HISS gives yttrium-site nickel in cubic yttrium(III) oxide (on the Y site with 6 O neighbours at a mean 2.28 Å, net spin 2 μB at charge -1 and 1 μB at charge -2, in a metastable form at charge -1) (remark: one vibration describes it poorly; such barriers missed their lab check, and real ones can be far lower) a classical barrier for electron capture at charge state -1 (configuration-coordinate diagram) of 0.03 eV and a non-radiative electron-capture barrier by Marcus theory, starting from charge state -1 of 0.02 eV.
PBEsol predicts that the band of the torsion of CH3 bonded to three Ru (one mode per cell) at the reacting site after the step NMe2* → NMe* + CH3* (earlier: NMe2 is adsorbed alone) on adsorbate-free Ru(0001) (1.0 nm² cell) (remark: such values missed their lab check in r2SCAN+rVV10; the product may have lower forms) has an ω_harm of 503 cm^-1.
HSE06 gives a sodium interstitial complexed with gold at a substitutional site in silicon (Si) (in its lowest form at each charge) an algebraically smallest eigenvalue of P_ij, the elastic dipole tensor, in the -1 charge state with E_F at the valence-band edge (positive if the crystal expands) of 4.9 eV, a middle principal elastic dipole moment at charge -1, Fermi level at VBM (sign convention: positive expands the crystal) of 12.8 eV and a largest elastic dipole eigenvalue at charge -1, Fermi energy at the valence-band maximum (positive if the lattice expands) of 14.0 eV.
HISS gives an O vacancy near the interface of orthorhombic HfO2(100) on amorphous Al2O3 (2.1 Å into the orthorhombic HfO2 from interface 2, at a site bonded to 3 Hf) (remark: one site in one model; the same calculation in HSE06 missed its lab check) a U_eff = E(q+1) + E(q−1) − 2E(q) at q = +1 of 0.32 eV, a U_eff = E(q+1) + E(q−1) − 2E(q) at q = 0 of 1.56 eV and a U_eff = E(q+1) + E(q−1) − 2E(q) at q = -1 of -0.29 eV.
r2SCAN+rVV10 predicts that the reaction Si2H6(g) → SiH3* + SiH3* (dissociative adsorption; SiH3 goes to the In atom and SiH3 to the P atom) at two bonded surface atoms (bare In and bare P) on clean (2×2)-reconstructed InP(111)A surface (1.80 nm² cell) has an interatomic distance of the newly created Si-In bond in the reaction product of 2.59 angstrom and an interatomic distance of the newly created Si-P bond in the reaction product of 2.25 angstrom.
PBEsol on HSE06 geometries gives a lithium interstitial complexed with silicon-site boron in quartz (silicon dioxide) [P3₂21] (charge +1, spin 1/2, about C1 symmetry, nucleus: O with 2 Si at 1.60 to 1.63 Å, 2.51 Å from the atom with the most spin) an isotropic hyperfine interaction with the oxygen-17 nucleus of -1.83 MHz, an axial component of the ¹⁷O hyperfine tensor, (A∥ − A_iso)/2 of -19.6 MHz, an electric quadrupole interaction constant eQV_zz/h of O-17 of -4.51 MHz and a Voronoi atomic spin population ρ of 0.116 electrons.
r2SCAN+rVV10 + harmonic transition-state theory predicts that an O vacancy near the interface of amorphous SiO₂ on monolayer MoS₂ (3.2 Å into the amorphous SiO2 from interface 1, total charge +1, reaction: Si-H-Si → Si-Si + H on a nearby anion) (remark: one path at one site in one model; only H's modes are counted; no tunnelling; not checked against measurements) has a forward kinetic isotope effect, k_H/k_D, at 125 °C of 1.7 and a forward kinetic isotope effect, k_H/k_D, at 400 °C of 1.5.
PBEsol predicts that randomly placed Pd atoms on Ru sites in RuAl [Pm-3m] (11.8 per 100 lattice sites, or 24% of the Ru sites) has an RMS atomic displacement from lattice sites of 0.06 angstrom and a largest principal strain against the perfect crystal at equal volume, in any cell, uncertain by up to 2 points of 0.2 %.
r2SCAN+rVV10 gives a 5-atom Fe cluster on bare GaAs(110) (lowest form found, unreacted with the surface) (remark: this method missed its lab check; a larger cell may hold a lower, longer shape; rests on an intact structure that is metastable against reacting with the surface; the heaped form may be barely stable, or a saddle) a per-atom dissociation energy of the supported cluster into isolated adatoms of 0.51 eV, an energy per atom relative to the bulk metal of 1.57 eV, a per-atom atomization energy of the supported cluster, to free atoms and the bare surface of 3.31 eV and an energy cost of dividing into two surface-bound clusters with 3 and 2 atoms of 0.95 eV.
r2SCAN predicts that a hydroxyl's H at interstitial H (charge -1; with two electrons trapped on metals) in In-Ga-Zn oxide (amorphous, 1:1:4 metal atomic ratio) (remark: such values missed their lab check, which had only other elements; a learned potential made the glass; most sites may ionize in a larger cell; some sites aren't minima in HSE06; some sites include a lasting rearrangement of the glass; most sites are probably less stable than at charge +1) has a ²H nuclear quadrupole coupling constant C_Q for H on O coordinated to 1 In and 2 Zn (mean absolute value, 4 sites) of 0.230 MHz and a ⟨abs(C_Q)⟩ of ²H over 7 sites whose O is bonded to 3 Zn of 0.222 MHz.
r2SCAN+rVV10 with HSE06 band edges predicts that I on As's site in Al4Sb3As [P-43m] (an ordered alloy) (remark: spin-orbit coupling matters here, and is left out; a charge may not be stable) has a (2+/+) charge transition level above the VBM of 1.16 eV, a (2+/+) charge transition level below the CBM of 0.26 eV, a (+/0) charge transition level above the VBM of 1.32 eV and a (+/0) charge transition level below the CBM of 0.11 eV.
LAK on r2SCAN geometries gives an O atom (neighbours Zn at 2.01 Å (which has 4 O), In at 2.15 Å (6 O), In at 2.16 Å (6 O), In at 2.18 Å (5 O); 2.27 Å from the defect) at an O vacancy holding one H (charge +1; as H on metal; the missing O was bonded to 3 In and 1 Zn; nearest metals In at 2.0 Å, Zn at 2.0 Å, In at 2.3 Å, In at 2.4 Å and Ga at 3.2 Å) in In-Ga-Zn oxide (amorphous, 2:1:1 metal atomic ratio) (remark: such values missed their lab check; a learned potential made the glass) a ¹⁷O NMR quadrupolar coupling parameter C_Q of -2.49 MHz and an EFG tensor asymmetry of 0.11.
PBEsol gives polar orthorhombic (Pca21) HfO2 with Sr on 6.25% of the cation sites and compensating vacancies on 3.12% of the O sites ((001) film at 0% biaxial strain, one quasi-random Hf30Sr2O62 cell, uniform polarization reversal with oxygen crossing the cation planes, through Pbcm) (remark: not checked against measurements) a polarisation switching barrier of 145.1 meV per formula unit, an energy of the polarization-reversed state with respect to the starting state, for a fixed dopant arrangement of 0.0 meV per formula unit and a c-axis spontaneous polarization, half the polarization change on switching of 63.3 μC/cm2.
binary-encounter-Bethe (BEB) theory on G0W0 levels//ωB97X-D3(BJ) gives gaseous CH2FBr (name: bromofluoromethane) (remark: this method missed its lab check) a total electron ionization (EI) cross-section maximum of 7.70 Å².
HSE06 on r2SCAN geometries predicts that an In atom (bonded to 5 O; 3.77 Å from the defect) at interstitial H (charge +1; as a hydroxyl; nearest metals Ga at 2.3 Å, In at 2.5 Å, Zn at 2.5 Å, In at 2.8 Å and In at 3.4 Å) in amorphous InGaZnO₄ (remark: such values missed their lab check, which had only other elements; a learned potential made the glass; includes a lasting rearrangement of the glass) has a ¹¹⁵In NMR quadrupolar coupling parameter C_Q of -242 MHz.
PBE0-D3(BJ)//ωB97X-D3(BJ) gives the protonolysis reaction TiClI₃(g) + HCl(g) → TiCl₂I₂(g) + HI(g) (remark: the same calculation in ωB97M-V missed its lab check on activation energies) a 298 K activation enthalpy for the singlet channel measured from the separated-reactant asymptote of 39.7 kJ mol⁻¹.